Simulation summary

Task: estimate the DFT-PBE result for chlorine replacing sulfur (ClS) in Cd2SSe (space group P3m1, trigonal) (1 in 9).
Answer: lattice constant a 4.325 Å, lattice constant c 7.046 Å, mean distance from the doped site to its 4 nearest neighbours 2.876 Å and change in volume per atom 2.110 %

Q: What does DFT-PBEsol give for HZO (space group P-4m2, tetragonal)?
A: The lattice constant a is 3.575 Å and the lattice constant c is 5.161 Å.

Task: estimate the DFT-PBEsol result for zirconium replacing yttrium (ZrY) in YScN2 (space group C2/m, monoclinic) (1 in 8).
Answer: lattice constant a 10.89 Å, lattice constant b 3.288 Å, lattice constant c 5.702 Å, mean distance from the doped site to its 6 nearest neighbours 2.264 Å and change in volume per atom -1.580 %

Task: estimate the DFT-PBE result for tantalum replacing hafnium (TaHf) in hafnium disilicide (space group Fddd, orthorhombic) (1 in 12).
Answer: lattice constant a 5.039 Å, lattice constant b 8.596 Å, lattice constant c 8.889 Å, mean distance from the doped site to its 14 nearest neighbours 2.938 Å and change in volume per atom -0.910 %

Q: What does rVV10 give for iodine replacing tellurium (ITe) (site 3 of 7) in GeSc2Sb2Te7 (space group P3m1, trigonal) (1 in 21)?
A: The lattice constant a is 4.271 Å, the lattice constant c is 24.20 Å, the mean distance from the doped site to its 3 nearest neighbours is 3.062 Å and the change in volume per atom is 0.865 %.

Q: What does DFT-r2SCAN give for Se substituting for As (site 1 of 3) in Al5P2As3 (space group R3m) (1 in 9)?
A: The lattice constant a is 3.949 Å, the lattice constant c is 48.45 Å, the mean distance from the doped site to its 4 nearest neighbours is 2.531 Å and the change in volume per atom is -0.326 %.

Q: What does DFT-r2SCAN give for germanium replacing aluminum (GeAl) in B2 IrAl (3.12% Ge)?
A: The lattice constant a is 2.995 Å, the mean distance from the doped site to its 8 nearest neighbours is 2.579 Å and the change in volume per atom is 0.212 %.

Task: estimate the DFT-PBE result for CdZnGa4O8 (space group C2/m, monoclinic).
Answer: lattice constant a 10.41 Å, lattice constant b 6.151 Å, lattice constant c 5.995 Å, density 6.114 g/cm³, mean distance to the nearest neighbour 1.961 Å and β of the conventional cell 124.2 °

Task: estimate the DFT-PBE result for SiC2N4 (space group Pn-3m, cubic).
Answer: lattice constant a 6.684 Å

Q: What does DFT-r2SCAN give for antifluorite sodium selenide?
A: The lattice constant a is 6.770 Å, the density is 2.674 g/cm³, the mean distance to the nearest neighbour is 2.932 Å and the shortest distance between two atoms is 2.932 Å.
As measured, it has a = 6.809 Å (antifluorite) and a density of 2.625 g/cm³ (C1).

Task: estimate the DFT-PBE result for fluorine replacing oxygen (FO) (next to 1 Zr) in PZT 50/50 (space group P4mm, tetragonal) (1 in 24).
Answer: lattice constant a 4.049 Å, lattice constant c 8.680 Å, mean distance from the doped site to its nearest neighbour 2.096 Å and change in volume per atom -1.315 %

Task: estimate the DFT-r2SCAN result for Ta2NbN3 (space group P-62c, hexagonal).
Answer: lattice constant a 5.215 Å and lattice constant c 5.827 Å